Simulation summary

Calculations on a (100) slab of Mg2LaSnGe in No. 107 (film 6.6 angstroms in thickness) with r2SCAN meta-GGA yield a surface formation energy of 1.07 J/m².
Calculations on a (111) slab of Ca2Rh in No. 225 (film 11.8 angstroms in thickness) with HSEsol (remark: doubtful: it includes the strain energy of another functional's geometry) yield a surface formation energy of 0.60 J/m².
Calculations on a (101) slab of HfZr2Zn3 in No. 123 (film 12.4 angstroms in thickness) with vdW-DF-C09 (remark: doubtful: it includes the strain energy of another functional's geometry) yield a surface formation energy of 2.40 J/m².
Calculations on a (110) slab of B19 TiPt (film 7.1 angstroms in thickness) with HSE06 hybrid DFT (remark: doubtful: it includes the strain energy of another functional's geometry) yield a surface formation energy of 1.89 J/m².